Computed values

| Crystal | Space group | Method | Bulk modulus B_0 [GPa] |
|---|---|---|---|
| Li2AuSb | F-43m | DFT (r2SCAN) | 61 |